Crystal	Symmetry	System	Functional	Remark	Result
Si4O5N2-on-silicon system with (001) substrate orientation	-	N atom (bonded to 3 Si at 1.71 to 1.75 Å; 2.2 Å from the defect's centre; 0.3 Å into the amorphous Si4O5N2 from the interface) at interstitial H (charge -1; 1.9 Å into the Si from the interface) in a stack	PBEsol ΔSCF on HSE06 geometries	atoms' shifts narrowly missed their lab check; one small model of the interface	core-level N 1s binding-energy shift (relative to the mean line inside the amorphous Si4O5N2 without the defect) -1.69 eV; initial-state part of the N 1s shift (relative to the mean line inside the amorphous Si4O5N2 without the defect) -0.80 eV; final-state (screening) part of the N 1s shift (relative to the mean line inside the amorphous Si4O5N2 without the defect) -0.89 eV
elementary step Al(C2H5)3I(ads) + Cu(ads) → Al(C2H5)2I(ads) + Cu(C2H5)(ads) on θ-CuAl2(001) with Al termination	-	-	RPBE//rev-vdW-DF2	this method puts whole depositions too far uphill; the surface itself rearranges	reaction energy (each species adsorbed separately) -0.48 eV
amorphous In-Ga oxide (In:Ga = 1:2)	-	In atom (neighbours O at 2.06, 2.06, 2.08 and 2.10 Å; nearest metal Ga at 3.09 Å; 3.54 Å from the defect) at an O vacancy (charge +2; the missing O was bonded to 4 In; nearest metals In at 2.0 Å, In at 2.2 Å, In at 2.5 Å, Ga at 3.2 Å and In at 3.5 Å)	r²SCAN	such values missed their lab check, which had only other elements; a learned potential made the glass; includes a lasting rearrangement of the glass; the sign means little, as η is near 1	quadrupole coupling C_Q of ¹¹⁵In 189 MHz; field-gradient asymmetry η 0.96
dissociative electron capture by gaseous Ru(CO)5 to form the Ru(CO)4⁻ anion and neutral CO	-	-	ωB97M-V//ωB97X-D3(BJ)	not checked against measurements	thermochemical threshold energy at 0 K -0.42 eV
amorphous In-Ga-Zn oxide (In:Ga:Zn = 5:1:6)	-	O atom (bonded to 4 In; 2.85 Å from the defect) at an O vacancy (charge +2; the missing O was bonded to 3 In; nearest metals In at 2.3 Å, In at 2.5 Å, In at 3.0 Å, In at 3.2 Å and In at 3.3 Å)	LAK on r2SCAN geometries	such values missed their lab check; a learned potential made the glass; includes a lasting rearrangement of the glass	quadrupole coupling C_Q of ¹⁷O 4.73 MHz
epsilon-Cu3Sn	Pmmn	(101) top surface, current along [010], single crystal, fully diffuse surfaces, setting with a < b	r2SCAN + a Boltzmann size-effect model	not checked against measurements; its bulk resistivity comes from a calculation that missed its lab check	square-wire resistivity at 295 K (5 nm wide) 23.1 μΩ cm; square-wire resistivity at 295 K (10 nm wide) 14.8 μΩ cm; square-wire resistivity at 295 K (20 nm wide) 10.5 μΩ cm
reaction Mo(EtCp)2* → Mo(cyclo[C(CH2CH2)CHCHCHCH])(EtCp)* + H* on Mo(110)	-	-	optB88-vdW//rev-vdW-DF2	this method puts whole depositions too far uphill	reaction energy (each species adsorbed separately) -0.25 eV
amorphous mixed oxide of indium, gallium and zinc in the atomic proportions 2:2:1	-	O atom (bonded to 3 In and 1 Ga; 3.79 Å from the defect) at interstitial H (charge -1; as H on metal; nearest metals In at 1.8 Å, In at 1.9 Å, Ga at 2.7 Å, Ga at 3.2 Å and In at 3.4 Å)	r²SCAN	not checked against measurements; a learned potential made the glass; usually not the lowest form at this charge; without the cell's charged background, about 0.2 eV higher per unit of positive charge; with the core hole its sign may differ	initial-state O 1s binding-energy shift (relative to its element's mean in the defect-free film) -0.25 eV; initial-state O 1s binding-energy shift (relative to the same atom without the defect) -0.09 eV
monoclinic hafnium(IV) oxide	-	substitutional molybdenum impurity at the hafnium site, total magnetic moment 2 μB for q = 0 and 3 μB for q = -1	HISS + one-dimensional multiphonon theory with HSE06 coupling	such values missed their lab check badly, and real capture can be far faster	direct multiphonon capture cross-section at 300 K (electron capture at charge 0) 1.7e-16 cm²
amorphous In-Ga-Zn oxide (In:Ga:Zn = 1:3:2)	-	Ga atom (bonded to 4 O; 1.94 Å from the defect) at an O vacancy (charge 0; the missing O was bonded to 3 Ga; nearest metals Ga at 1.4 Å, Ga at 1.7 Å, Ga at 1.9 Å, Zn at 3.5 Å and Zn at 3.5 Å)	r²SCAN	not checked against measurements; a learned potential made the glass; with the core hole its sign may differ	initial-state Ga 1s binding-energy shift (relative to its element's mean in the defect-free film) 0.22 eV; initial-state Ga 1s binding-energy shift (relative to the same atom without the defect) 0.08 eV
low-density SiO2 glass	-	reaction Si-O + HF → Si-F + H-O of one molecule with one Si-O bond, lowest obtained in a survey of bonds of the same type	r2SCAN+rVV10	this method missed its lab check on reaction energies; the glass is a bond-switching model	reaction energy (from the free gas and the empty glass, negative if favourable) -0.91 eV
a-InGaZnO4 cooled at a rate of 270 × 10¹² K/s	-	H that isn't a hydroxyl's at interstitial H (charge 0; with a neutral H atom or a hole on O)	HSE06 on r2SCAN geometries	a learned potential made the glass; such forms are almost never the stable ones; some sites aren't minima in HSE06; most sites ionize in HSE06	isotropic ¹H hyperfine coupling (mean over 8 sites) 872 MHz; isotropic ¹H hyperfine coupling (lowest of 8 sites) 637 MHz; isotropic ¹H hyperfine coupling (highest of 8 sites) 1072 MHz; scatter (1σ) of the isotropic ¹H hyperfine coupling (over 8 sites) 151 MHz